Calculated properties

the Sc2Zn2Al (100) surface (No. 127) (thickness t = 10.1 Å) was studied in SG4 (remark: doubtful), where its average DOS within approximately ±0.2 eV of the Fermi level equals 0.875 states/eV per atom.

A neutral As vacancy in As (P-3m1) (36-atom cell, from the pure elements) was studied in r²SCAN+D3(BJ), where its E_f equals 1.88 eV.

Al incorporated on the Zn sublattice (Al_Zn) in LiZn2GaS4 (No. 121) (1 in every 8 substituted) was studied in DFT-LDA (remark: doubtful: it includes the strain energy of another functional's geometry), where its substitution energy E_sub equals 1.03 eV.

Within rVV10, an atomically thin sheet of TaMoS4 (No. 51) (3-layer slab) is found to have an average DOS within approximately ±0.2 eV of the Fermi level of 0.501 states/eV per atom.

ZrIrP (No. 189) was studied in rev-vdW-DF2, where its calculated energy band gap equals 0.00 eV.

A neutral Mg vacancy defect (Vac_Mg) (13-fold site) in Mg4Ag2Cu (No. 166) (vs. pure elements, 28 atoms/cell) was studied in r2SCAN meta-GGA, where its E_f equals 1.22 eV.

The (111) surface of Rb2WBr6 (Fm-3m) (17.9 Å film) was studied in DFT (PBEsol), where its electron work function equals 4.17 eV.

Within HSE06 hybrid DFT, EuCdPb (P63mc) is found to have an average DOS within approximately ±0.2 eV of the Fermi level of 0.087 states/eV per atom, a spin polarisation of the electronic states near the Fermi level of 33.44 % and a largest single-site spin moment (m_max) of 7.001 μB.

BaNi2Si (No. 194) was studied in r²SCAN+rVV10, where its calculated energy band gap equals 0.00 eV.

Ba6SiGeO2 (No. 121) was studied in r2SCAN meta-GGA, where its calculated energy band gap equals 0.22 eV.

Within PET-OMat-S (machine-learned potential), Ti7PtAg4 (No. 12) is found to have a ΘD (elastic) of 263.8 K.

Within MACE-MPA-0 (machine-learned potential), Na2LiCoH6 (No. 164) is found to have an elastic stiffness constant C44 of 7.23 GPa, a Hill-averaged Poisson ratio of 0.282, an aggregate compressional wave velocity VP of 5.353 km s⁻¹, a vt (polycrystal) of 2.951 km s⁻¹ and a ΘD (elastic) of 446.6 K.